Calculated properties

| Formula | Space group | Theory | Length of lattice vector a [Å] | Unit-cell parameter b [Å] | Unit-cell edge length c [Å] | Density ρ [g/cm³] | Mean NN distance [Å] |
|---|---|---|---|---|---|---|---|
| orthorhombic MgCrMn2B4 | Pmmm | DFT-r2SCAN | 2.858 | 2.893 | 8.661 | 5.320 | 1.969 |